CsLiMgI4 (I-4)
functional: HSE06 hybrid DFT
calculated E_gap: 5.00 eV